Q: What does r2SCAN+rVV10 give for monoclinic (P21/c) ZrO2 with Ba on 3.12% of the cation sites and Nb on 6.25% of the cation sites (stress-free, one quasi-random Zr29Nb2BaO64 cell) (remark: not checked against measurements)?
A: The B_VRH is 160 GPa and the arithmetic mean of the Voigt and Reuss shear moduli is 89 GPa.

Q: What does LDA give for polar orthorhombic (space group No. 29) Hf₀.₅Zr₀.₅O₂ co-substituted with Y (3.12% of cation sites) and Gd (3.12% of cation sites) plus compensating O-site vacancies (1.56% of O sites) (stress-free, one quasi-random Hf15Zr15YGdO63 cell) (remark: not checked against measurements)?
A: The B_VRH is 223 GPa and the arithmetic mean of the Voigt and Reuss shear moduli is 105 GPa.

Q: What does HSE06 give for Ce-alloyed polar Pca2₁ HfO₂ with Ce on 18.8% of cation sites (stress-free, one quasi-random Hf26Ce6O64 cell) (remark: not checked against measurements)?
A: The B_VRH is 211 GPa and the arithmetic mean of the Voigt and Reuss shear moduli is 101 GPa.

Q: What does r2SCAN+rVV10 give for polar orthorhombic (Pca21) Hf0.5Zr0.5O2 with Be on 6.25% of the cation sites and compensating vacancies on 3.12% of the O sites (stress-free, one quasi-random Hf15Zr15Be2O62 cell) (remark: not checked against measurements)?
A: The B_VRH is 205 GPa and the arithmetic mean of the Voigt and Reuss shear moduli is 93 GPa.

Q: What does r2SCAN give for Pca21-phase ZrO₂ with silicon on 6.25% of its cation sites and charge-uncompensated vacancies on 1.56% of its O sites (stress-free, one quasi-random Zr30Si2O63 cell) (remark: not checked against measurements)?
A: The B_VRH is 186 GPa and the arithmetic mean of the Voigt and Reuss shear moduli is 83 GPa.

Task: estimate the LDA result for polar orthorhombic (space group No. 29) Hf₀.₅Zr₀.₅O₂ co-substituted with Gd (6.25% of cation sites) and Ce (3.12% of cation sites) plus compensating O-site vacancies (1.56% of O sites) (stress-free, one quasi-random Zr15Hf14Gd2CeO63 cell) (remark: not checked against measurements).
Answer: B_VRH 224 GPa and arithmetic mean of the Voigt and Reuss shear moduli 101 GPa